Calculated properties

crystal & space group & system & method & remark & result \\
\hline
B-doped 4H-SiC (P6₃mc, 1.3×10²¹ cm⁻³, 2.78% of Si sites substituted) & - & periodic array of neutral dopants, site beside 4 C (hexagonal), at the undoped r2SCAN lattice, site symmetry 3m, no spin-orbit coupling & LAK on r²SCAN geometries & not checked against measurements; another form is close in energy, and other methods may prefer it & Fermi level below the valence band edge (undoped host with as many holes in jellium) 0.199 eV \\
one F atom replacing one O atom in amorphous In-Ga-Zn oxide (In:Ga:Zn atomic ratio 2:1:1) & - & at an O site originally bonded to Zn at 1.99 Å, Zn at 2.02 Å, In at 2.15 Å, In at 2.17 Å & HSE & a learned potential made the glass; not checked against measurements; one site in one model & reaction energy of filling the O vacancy (negative if favourable) (from ½F2, charge 0 when empty and +1 when filled, Fermi level at the conduction band minimum) -4.68 eV; reaction energy of filling the O vacancy (negative if favourable) (from ½F2, charge +2 when empty and +1 when filled, Fermi level at the conduction band minimum) -5.27 eV \\
the gas-phase dissociative electron attachment e⁻ + AlMe2(OH2) → AlMe(OH2) + CH3⁻ & - & - & B2GP-PLYP-D3(BJ)//ωB97X-D3(BJ) & not checked against measurements & thermochemical threshold energy at 0 K 2.13 eV \\
clean m-WO₃(001) & - & etch step HCl(g) → Cl (on 1 W) + H (on 1 O) (HCl splitting its H-Cl bond, starting over W and O), 1.08 nm² cell & RPBE//r²SCAN+rVV10 & not checked against measurements & adsorption energy before reaction (negative if bound) 0.07 eV; reaction energy (from the separated reactants to the product) 0.27 eV \\
LaIrSi3 & I4mm & r2SCAN structure & LAK & - & ballistic conductance per area (across the (001) plane) 0.386 ×10¹⁵ S/m²; ballistic conductance per area (across the (100) plane) 0.373 ×10¹⁵ S/m²; ballistic conductance per area (across the (110) plane) 0.383 ×10¹⁵ S/m²; ballistic conductance per area (across the (101) plane) 0.390 ×10¹⁵ S/m²; ballistic conductance per area (across the (111) plane) 0.382 ×10¹⁵ S/m² \\
bare W(110) surface versus an amorphous Si₃N₄ surface with 4.3 NH₂ per nm² and 4.3 NH per nm² & - & initial uptake of tetrakis(dimethylamido)hafnium after the inhibitor iodoethane (100 Pa; a full layer wherever it stays), precursor at 10 Pa & transition-state theory on optB88-vdW//r²SCAN+rVV10 (no better than guessing on published processes) & r2SCAN+rVV10 missed its lab check on sticking probabilities; first steps on ideal surfaces, not a film's selectivity; one patch of a glass that a learned potential made; the limits are for a further step that takes 1 s or no time; the slab has a lower form; this approach missed its lab check on selectivity; uptake on W(110) may be too high & lower limit of log10 of the uptake rate on W(110) over that on Si3N4 (150 °C) -12.0; upper limit of log10 of the uptake rate on W(110) over that on Si3N4 (150 °C) -10.7 \\
SiHI₃(a) → SiI₃(a) + H(a) on the Si-terminated (112) face of the tetragonal polymorph of MoSi₂ & - & - & rev-vdW-DF2 & not checked against measurements; a pose with a barely broken bond is lower & reaction energy (each species adsorbed separately) -1.32 eV \\
aqueous conversion of [Cu(C6H5O)(H2O)5]⁺ (octahedral, doublet, ligand bound by 1 phenolic O) to [Cu(C6H5O)(H2O)4]⁺ (square pyramidal, doublet, ligand bound by 1 phenolic O) & - & balanced by liquid water; ligand, in any protonation state: phenolate & r²SCAN-D4/SMD//B3LYP-D4 with no outer waters & not checked against measurements & standard Gibbs energy change at 25 °C -0.3 kJ/mol \\
cyclo[CCCCHCH(O)CH]* → cyclo[CCCCCH(O)CH]* + H* on Mo(110) & - & - & r²SCAN+rVV10//rev-vdW-DF2 & the same calculation in rev-vdW-DF2 missed its lab check & activation barrier from the adsorbed reactant 0.79 eV \\
the aqueous cleavage of the Si-O bond of Si(CH3)2(OSi(CH3)3)-OSi(CH3)3 by acid hydrolysis with H3O⁺ & - & 3 further explicit waters, etchant at 1 mol/L, an alternative to the lowest path found, associative path & ωB97M-V/C-PCM//B3LYP-D4 & this method missed its lab check; probably too high, as the hydronium must stay beside the bond & Gibbs energy barrier at 25 °C (largest rise from the reactants or any minimum reached first) 97.9 kJ/mol \\
TMCS on bare Cu(111) & - & coverage 1.14 per nm², intact & r²SCAN+rVV10 & - & net Bader charge on the adsorbate -0.01 e; work function change on adsorption -1.16 eV \\
a free-standing (-101) film of 8 cation layers cut from monoclinic (P21/c) Hf0.5Zr0.5O2 & - & Hf and Zr in alternate planes, with 1 HF taken up on each face per 35 Å² cell & r²SCAN+rVV10 & not checked against measurements & change from the bulk in the spacing between cation layers 1 and 2 (counted from the surface, mean of both faces) -5.7 %; change from the bulk in the spacing between cation layers 2 and 3 (counted from the surface, mean of both faces) 3.6 %; change from the bulk in the spacing between cation layers 3 and 4 (counted from the surface, mean of both faces) 0.4 %; change from the bulk in the spacing between cation layers 4 and 5 (counted from the surface, mean of both faces) 0.1 % \\